First-principles data

| Crystal | Space group | System | Theory | Remark | Result |
|---|---|---|---|---|---|
| 4H-SiC | P63mc, hexagonal | copper-on-silicon substitution, 4H host, 1 × 10^20 cm^-3 spin-1/2 defects of charge -2 on hexagonal silicon sites, scattering by free electrons and holes omitted | HSE06 (partly with r²SCAN force constants) + T-matrix and Boltzmann transport | the same calculation in r2SCAN missed its lab check on dopants that give free carriers; the defect's scattering is probably a little low; leaves out scattering by the defect's spin or reorientation; rough, as its electronic state depends on the k-points | average rate of phonon scattering by defects at 2 THz from bond-stiffness changes alone 0.89 ns⁻¹; average rate of phonon scattering by defects at 3 THz from bond-stiffness changes alone 5.2 ns⁻¹; average rate of phonon scattering by defects at 4 THz from bond-stiffness changes alone 21 ns⁻¹; average rate of phonon scattering by defects at 6 THz from bond-stiffness changes alone 160 ns⁻¹; average rate of phonon scattering by defects at 8 THz from bond-stiffness changes alone 180 ns⁻¹; average rate of phonon scattering by defects at 12 THz from bond-stiffness changes alone 110 ns⁻¹ |
| ZnTe | - | tin-on-tellurium substitution, 1×10²⁰ cm⁻³ of defects in the -2 charge state, neglecting phonon-carrier scattering | PBEsol (partly with r²SCAN force constants) + T-matrix and Boltzmann transport | the same calculation in r2SCAN missed its lab check on dopants that give free carriers; the defect's scattering is probably a little low; the change in the bonds probably reaches beyond the atoms calculated | average rate of phonon scattering by defects at 0.5 THz from bond-stiffness changes alone 0.10 ns⁻¹; average rate of phonon scattering by defects at 1 THz from bond-stiffness changes alone 5.9 ns⁻¹; average rate of phonon scattering by defects at 1.5 THz from bond-stiffness changes alone 87 ns⁻¹; average rate of phonon scattering by defects at 2 THz from bond-stiffness changes alone 55 ns⁻¹ |
| ZnO | - | chromium-on-zinc substitution, defect conc. 1E20/cm3, q = +1, 3 unpaired e⁻, excl. free-carrier scattering | HSE06 (partly with r²SCAN force constants) + T-matrix and Boltzmann transport | the same calculation in r2SCAN missed its lab check on dopants that give free carriers; the defect's scattering is probably a little low; leaves out scattering by the defect's spin or reorientation | average rate of phonon scattering by defects at 1.5 THz from bond-stiffness changes alone 9.0 ns⁻¹; average rate of phonon scattering by defects at 2 THz from bond-stiffness changes alone 32 ns⁻¹; average rate of phonon scattering by defects at 3 THz from bond-stiffness changes alone 31 ns⁻¹; average rate of phonon scattering by defects at 4 THz from bond-stiffness changes alone 17 ns⁻¹ |
| monoclinic Ga2O3 | - | manganese-on-gallium substitution, octahedral Ga site, charge state +1, 3 unpaired electrons, no free-carrier scattering, 1×10²⁰ cm⁻³ | PBEsol (partly with r²SCAN force constants) + T-matrix and Boltzmann transport | the same calculation in r2SCAN missed its lab check on dopants that give free carriers; the defect's scattering is probably a little low; leaves out scattering by the defect's spin or reorientation; the longest shear waves are probably too slow | average rate of phonon scattering by defects at 1 THz from bond-stiffness changes alone 0.082 ns⁻¹ |
| zinc-blende GeSi | - | cobalt-on-silicon substitution, ordered structure, neutral charge state with 1 unpaired electron, defect concentration 1×10²⁰ cm⁻³ | PBEsol (partly with r²SCAN force constants) + T-matrix and Boltzmann transport | the same calculation in r2SCAN missed its lab check; leaves out scattering by the defect's spin or reorientation; rough, as its electronic state depends on the k-points; the real, disordered material conducts heat much less well | average rate of phonon scattering by defects at 0.5 THz from bond-stiffness changes alone 0.22 ns⁻¹; average rate of phonon scattering by defects at 1 THz from bond-stiffness changes alone 5.9 ns⁻¹; average rate of phonon scattering by defects at 1.5 THz from bond-stiffness changes alone 140 ns⁻¹; average rate of phonon scattering by defects at 2 THz from bond-stiffness changes alone 110 ns⁻¹; average rate of phonon scattering by defects at 3 THz from bond-stiffness changes alone 84 ns⁻¹; average rate of phonon scattering by defects at 4 THz from bond-stiffness changes alone 85 ns⁻¹ |
| zinc-blende ZnSe | F-43m | Ga on Zn's site, charge +1, no free-carrier scattering, 1e20 defects/cm³ | r²SCAN + T-matrix and Boltzmann transport | this method missed its lab check on dopants that give free carriers; the defect's scattering is probably a little low | average rate of phonon scattering by defects at 0.5 THz from bond-stiffness changes alone 0.0078 ns⁻¹; average rate of phonon scattering by defects at 1 THz from bond-stiffness changes alone 0.13 ns⁻¹; average rate of phonon scattering by defects at 1.5 THz from bond-stiffness changes alone 1.3 ns⁻¹; average rate of phonon scattering by defects at 2 THz from bond-stiffness changes alone 13 ns⁻¹; average rate of phonon scattering by defects at 3 THz from bond-stiffness changes alone 26 ns⁻¹ |
| wurtzite GaN | P63mc | Pd on Ga's site, neutral, 3 unpaired electrons, 1e20 defects/cm³ | PBEsol (partly with r²SCAN force constants) + T-matrix and Boltzmann transport | the same calculation in r2SCAN missed its lab check; leaves out scattering by the defect's spin or reorientation | average rate of phonon scattering by defects at 1 THz from bond-stiffness changes alone 0.042 ns⁻¹; average rate of phonon scattering by defects at 1.5 THz from bond-stiffness changes alone 0.25 ns⁻¹; average rate of phonon scattering by defects at 2 THz from bond-stiffness changes alone 1.0 ns⁻¹; average rate of phonon scattering by defects at 3 THz from bond-stiffness changes alone 26 ns⁻¹; average rate of phonon scattering by defects at 4 THz from bond-stiffness changes alone 71 ns⁻¹; average rate of phonon scattering by defects at 6 THz from bond-stiffness changes alone 44 ns⁻¹ |
| GaInZnO4 | R3m, rhombohedral | manganese-on-zinc substitution, modeled as ordered, net defect charge +3 e, 2S = 2, defects at 1 × 10²⁶ m⁻³, scattering by free carriers omitted | HSE06 (partly with r²SCAN force constants) + T-matrix and Boltzmann transport | the same calculation in r2SCAN missed its lab check on dopants that give free carriers; the defect's scattering is probably a little low; leaves out scattering by the defect's spin or reorientation; the real, disordered material conducts heat much less well | average rate of phonon scattering by defects at 0.5 THz from bond-stiffness changes alone 0.17 ns⁻¹; average rate of phonon scattering by defects at 1 THz from bond-stiffness changes alone 4.6 ns⁻¹; average rate of phonon scattering by defects at 1.5 THz from bond-stiffness changes alone 55 ns⁻¹; average rate of phonon scattering by defects at 2 THz from bond-stiffness changes alone 170 ns⁻¹; average rate of phonon scattering by defects at 3 THz from bond-stiffness changes alone 89 ns⁻¹; average rate of phonon scattering by defects at 4 THz from bond-stiffness changes alone 130 ns⁻¹ |